DFT results

DD-r2SCAN predicts that a titanium-for-hafnium substitution in ordered Hf0.5Zr0.5O2 (Pc) (μ_tot(q = 0) = 0 μB, μ_tot(q = -1) = 1 μB) has a ΔQ (0/-1) of 1.96 amu^½ Å and a maximum atomic displacement between charge states 0 and -1 of 0.17 Å.
DFT-HSE06 predicts that a phosphorus-for-silicon substitution neighboring a phosphorus-for-silicon substitution in α-quartz silicon(IV) oxide (spin state with total moment 1 μB for defect charge -1 and 0 μB for defect charge -2, metastable form of the defect at charge -2) (remark: one charge is never the lowest (negative U); it has rearranged away from the named sites) has a ΔQ (-1/-2) of 9.10 amu^½ Å and a maximum atomic displacement between charge states -1 and -2 of 0.99 Å.
DFT-HSE06 gives an yttrium-for-zirconium substitution in monoclinic zirconium(IV) oxide (P2_1/c) (spin state with total moment 2 μB for defect charge +1 and 1 μB for defect charge 0, metastable form of the defect at charge +1) (remark: the same atoms are lower as another defect) a ΔQ (+1/0) of 2.45 amu^½ Å and a maximum atomic displacement between charge states +1 and 0 of 0.15 Å.
HISS predicts that nickel at an interstitial site in monoclinic hafnium(IV) oxide (μ_tot(q = +3) = 1 μB, μ_tot(q = +2) = 0 μB) has a ΔQ (+3/+2) of 2.21 amu^½ Å and a maximum atomic displacement between charge states +3 and +2 of 0.15 Å.